According to DFT (r2SCAN), tetragonal CrAl3 (I4/mmm) has an average volume per atom of 14.7 Å³/atom.